Calculated properties

Q: What does PBEsol+DMFT give for A15 vanadium-gallium in Pm-3n?
A: The highest long-lived on-site d-electron moment in the paramagnetic (PM) phase is 0.441 Bohr magnetons, the largest instantaneous d-electron local moment is 1.919 Bohr magnetons and the quasiparticle mass renormalization is 1.403.

Q: What does PBEsol+DMFT give for Ta2Nb in P4/nmm?
A: The highest long-lived on-site d-electron moment in the paramagnetic (PM) phase is 0.127 Bohr magnetons, the largest instantaneous d-electron local moment is 1.739 Bohr magnetons and the quasiparticle mass renormalization is 1.040.

Task: estimate the PBEsol+DMFT result for NbNiCo4 in F-43m.
Answer: highest long-lived on-site d-electron moment in the paramagnetic (PM) phase 0.516 Bohr magnetons, largest instantaneous d-electron local moment 1.756 Bohr magnetons and quasiparticle mass renormalization 1.902

Task: estimate the PBEsol+DMFT result for SrCu2O3 in Cmmm (at a pressure of 15 GPa).
Answer: highest long-lived on-site d-electron moment in the paramagnetic (PM) phase 0.767 Bohr magnetons and largest instantaneous d-electron local moment 0.911 Bohr magnetons

Q: What does PBEsol+DMFT give for Heusler TiPd2Sn in Fm-3m?
A: The highest long-lived on-site d-electron moment in the paramagnetic (PM) phase is 0.242 Bohr magnetons, the largest instantaneous d-electron local moment is 1.638 Bohr magnetons and the quasiparticle mass renormalization is 1.226.

Task: estimate the PBEsol+DMFT result for MoW2Ru9 in P-3m1.
Answer: highest long-lived on-site d-electron moment in the paramagnetic (PM) phase 0.134 Bohr magnetons, largest instantaneous d-electron local moment 1.768 Bohr magnetons and quasiparticle mass renormalization 1.176

Task: estimate the PBEsol+DMFT result for MnRuP4 in P2/m (lattice parameters set to MnRuAs4 values).
Answer: highest long-lived on-site d-electron moment in the paramagnetic (PM) phase 1.602 Bohr magnetons, largest instantaneous d-electron local moment 2.377 Bohr magnetons and quasiparticle mass renormalization 3.129

Task: estimate the PBEsol+DMFT result for LaCo2Ga2 in I4/mmm.
Answer: highest long-lived on-site d-electron moment in the paramagnetic (PM) phase 0.168 Bohr magnetons, largest instantaneous d-electron local moment 1.455 Bohr magnetons and quasiparticle mass renormalization 1.320

Q: What does PBEsol+DMFT give for Nb2IrCo3 in R-3m?
A: The highest long-lived on-site d-electron moment in the paramagnetic (PM) phase is 0.330 Bohr magnetons, the largest instantaneous d-electron local moment is 1.750 Bohr magnetons and the quasiparticle mass renormalization is 1.391.

Task: estimate the PBEsol+DMFT result for TaRu5Si4 in P4/mmm ((110) plane strained biaxially by -1.5%).
Answer: highest long-lived on-site d-electron moment in the paramagnetic (PM) phase 0.047 Bohr magnetons, largest instantaneous d-electron local moment 1.438 Bohr magnetons and quasiparticle mass renormalization 1.060

Task: estimate the PBEsol+DMFT result for IrCo2Al2Ga in I4/mmm.
Answer: highest long-lived on-site d-electron moment in the paramagnetic (PM) phase 0.220 Bohr magnetons, largest instantaneous d-electron local moment 1.337 Bohr magnetons and quasiparticle mass renormalization 1.468

Q: What does PBEsol+DMFT give for Rh2Sn3Pb in Fmm2?
A: The highest long-lived on-site d-electron moment in the paramagnetic (PM) phase is 0.044 Bohr magnetons, the largest instantaneous d-electron local moment is 1.156 Bohr magnetons and the quasiparticle mass renormalization is 1.068.

Q: What does PBEsol+DMFT give for RuPd2NiGe2 in P-4m2?
A: The highest long-lived on-site d-electron moment in the paramagnetic (PM) phase is 0.216 Bohr magnetons, the largest instantaneous d-electron local moment is 1.458 Bohr magnetons and the quasiparticle mass renormalization is 1.287.

Q: What does PBEsol+DMFT give for AuCoP in P4/nmm?
A: The highest long-lived on-site d-electron moment in the paramagnetic (PM) phase is 0.137 Bohr magnetons, the largest instantaneous d-electron local moment is 1.363 Bohr magnetons and the quasiparticle mass renormalization is 1.206.

Task: estimate the PBEsol+DMFT result for CaNiAg in Imma.
Answer: highest long-lived on-site d-electron moment in the paramagnetic (PM) phase 0.107 Bohr magnetons, largest instantaneous d-electron local moment 0.940 Bohr magnetons and quasiparticle mass renormalization 1.296

Q: What does PBEsol+DMFT give for KNbO3 (potassium niobium oxide) in R-3?
A: The highest long-lived on-site d-electron moment in the paramagnetic (PM) phase is 0.036 Bohr magnetons and the largest instantaneous d-electron local moment is 1.359 Bohr magnetons.

Task: estimate the PBEsol+DMFT result for CrAu2Pd in P4/mmm.
Answer: highest long-lived on-site d-electron moment in the paramagnetic (PM) phase 4.434 Bohr magnetons and largest instantaneous d-electron local moment 4.504 Bohr magnetons

Q: What does PBEsol+DMFT give for Ni3N in P6322?
A: The highest long-lived on-site d-electron moment in the paramagnetic (PM) phase is 0.097 Bohr magnetons, the largest instantaneous d-electron local moment is 1.073 Bohr magnetons and the quasiparticle mass renormalization is 1.538.

Task: estimate the PBEsol+DMFT result for FeNbVO6 in P1.
Answer: highest long-lived on-site d-electron moment in the paramagnetic (PM) phase 3.732 Bohr magnetons and largest instantaneous d-electron local moment 3.778 Bohr magnetons

Task: estimate the PBEsol+DMFT result for Fe6SbSi in P4/mmm.
Answer: highest long-lived on-site d-electron moment in the paramagnetic (PM) phase 2.380 Bohr magnetons and largest instantaneous d-electron local moment 2.610 Bohr magnetons

Task: estimate the PBEsol+DMFT result for δ′-dititanium nitride in I41/amd ((100) plane strained biaxially by -3%).
Answer: highest long-lived on-site d-electron moment in the paramagnetic (PM) phase 0.097 Bohr magnetons, largest instantaneous d-electron local moment 1.568 Bohr magnetons and quasiparticle mass renormalization 1.189

Task: estimate the PBEsol+DMFT result for TaNi2Al in Immm.
Answer: highest long-lived on-site d-electron moment in the paramagnetic (PM) phase 0.058 Bohr magnetons, largest instantaneous d-electron local moment 1.018 Bohr magnetons and quasiparticle mass renormalization 1.196

Task: estimate the PBEsol+DMFT result for MnPd2In in Fm-3m (+0.75% biaxial strain in the (001) plane).
Answer: highest long-lived on-site d-electron moment in the paramagnetic (PM) phase 4.024 Bohr magnetons and largest instantaneous d-electron local moment 4.101 Bohr magnetons

Q: What does PBEsol+DMFT give for CdI2-type vanadium(IV) telluride?
A: The highest long-lived on-site d-electron moment in the paramagnetic (PM) phase is 1.073 Bohr magnetons, the largest instantaneous d-electron local moment is 2.152 Bohr magnetons and the quasiparticle mass renormalization is 2.027.

Task: estimate the PBEsol+DMFT result for Ti3AuN in Pm-3m (+3% biaxial strain in the (001) plane, other dimensions held).
Answer: highest long-lived on-site d-electron moment in the paramagnetic (PM) phase 0.317 Bohr magnetons, largest instantaneous d-electron local moment 1.609 Bohr magnetons and quasiparticle mass renormalization 1.385

Q: What does PBEsol+DMFT give for Ta3Ni in Pm-3n?
A: The highest long-lived on-site d-electron moment in the paramagnetic (PM) phase is 0.066 Bohr magnetons, the largest instantaneous d-electron local moment is 1.092 Bohr magnetons and the quasiparticle mass renormalization is 1.073.

Task: estimate the PBEsol+DMFT result for FeB-type TiSi in Pnma.
Answer: highest long-lived on-site d-electron moment in the paramagnetic (PM) phase 0.000 Bohr magnetons, largest instantaneous d-electron local moment 1.638 Bohr magnetons and quasiparticle mass renormalization 1.137

Task: estimate the PBEsol+DMFT result for YScZnNi in F-43m.
Answer: highest long-lived on-site d-electron moment in the paramagnetic (PM) phase 0.078 Bohr magnetons, largest instantaneous d-electron local moment 1.025 Bohr magnetons and quasiparticle mass renormalization 1.128

Q: What does PBEsol+DMFT give for ZnMn4S2Te3 in R3m (lattice parameters set to ZnCd4S2Te3 values)?
A: The highest long-lived on-site d-electron moment in the paramagnetic (PM) phase is 4.862 Bohr magnetons and the largest instantaneous d-electron local moment is 4.876 Bohr magnetons.

Q: What does PBEsol+DMFT give for NaYRuH6 in F-43m ((111) plane strained biaxially by -0.8%)?
A: The highest long-lived on-site d-electron moment in the paramagnetic (PM) phase is 0.000 Bohr magnetons and the largest instantaneous d-electron local moment is 1.278 Bohr magnetons.

Q: What does PBEsol+DMFT give for Co3AsTe4 in I-42m?
A: The highest long-lived on-site d-electron moment in the paramagnetic (PM) phase is 1.621 Bohr magnetons, the largest instantaneous d-electron local moment is 1.866 Bohr magnetons and the quasiparticle mass renormalization is 5.278.

Q: What does PBEsol+DMFT give for MnGeF6 in P-1?
A: The highest long-lived on-site d-electron moment in the paramagnetic (PM) phase is 4.913 Bohr magnetons and the largest instantaneous d-electron local moment is 4.922 Bohr magnetons.